First-principles data

Crystal, Symmetry, Method, N(E_F) [per eV per atom]
Sr3Au3Ga8, C2/m, r2SCAN, 0.31
K4Au7Ge2, R-3m, r2SCAN, 0.23
Ba3Pt4Sb4, Immm, r2SCAN+rVV10, 0.32
Zr2Pd2Bi, P4/mbm, r2SCAN, 0.45
Ba2MgPt2, Ibam, r2SCAN, 0.45
Sr8Rh3IrO16, I-4, r2SCAN, 0.33
Zr5Mn4Ir, P4/mmm, r2SCAN, 0.83
La8MgCo4, C2/m, r2SCAN, 0.81